Calculated properties

Calculations on ZnLiAsO4 in #82 with MS-PBEl yield an electron effective mass m* of 0.48 m_e. Calculations on Ca4Li2Na2SbAsP2 in #6 with HSE06 yield an enthalpy of formation of -0.95 eV/atom.